Computed values

1. intermetallic Nb2Ni [#140]: r2SCAN maximum phonon energy 40 meV
2. intermetallic CuAl [#63]: r2SCAN maximum phonon energy 43 meV
3. platinum zinc phosphide (Pt5ZnP) [#123]: PBEsol + spin-orbit coupling maximum phonon energy 44 meV
4. B2 IrAl [Pm-3m]: PBEsol + spin-orbit coupling maximum phonon energy 54 meV
5. barium palladium boride (BaPd4B) [#62]: r2SCAN maximum phonon energy 70 meV
6. B2 MgAg: r2SCAN maximum phonon energy 32 meV
7. thulium nickel phosphide (TmNi4P2) [#136]: r2SCAN maximum phonon energy 49 meV
8. hafnium tantalum nitride (HfTaN) [#129]: r2SCAN maximum phonon energy 73 meV
9. platinum indium silicide (Pt5InSi) [#123]: PBEsol + spin-orbit coupling maximum phonon energy 46 meV
10. intermetallic Sc3Mg4Al [#71]: r2SCAN maximum phonon energy 38 meV
11. YAu2 [I4/mmm]: r2SCAN maximum phonon energy 24 meV
12. niobium sulfide (NbS) [#187]: r2SCAN maximum phonon energy 48 meV
13. Sc3RuPt2Ga3 [P-62m]: r2SCAN maximum phonon energy 34 meV
14. YPt5Al2 [I4/mmm]: r2SCAN maximum phonon energy 48 meV
15. half-Heusler MgNiBi: r2SCAN maximum phonon energy 29 meV
16. calcium platinum silicide (CaPtSi) [#198]: r2SCAN maximum phonon energy 52 meV
17. Sc3Cu3GeSi2 [#189]: r2SCAN maximum phonon energy 48 meV
18. lanthanum iridium silicide (LaIr2Si2) [#129]: r2SCAN maximum phonon energy 51 meV
19. CaMg2Rh [Pnma]: r2SCAN maximum phonon energy 37 meV
20. zirconium titanium carbide (Zr2Ti2C3) [#12]: r2SCAN maximum phonon energy 81 meV
21. intermetallic ScPtIn [#189]: r2SCAN maximum phonon energy 28 meV
22. tin tantalum sulfide (SnTa3S6) [#193]: PBEsol + spin-orbit coupling maximum phonon energy 47 meV
23. 2H-MoSe2, electrons: PBEsol on HSE06 bands + spin-orbit coupling maximum phonon energy 43 meV
24. titanium aluminum nitride (Ti2AlN) [#160]: r2SCAN maximum phonon energy 77 meV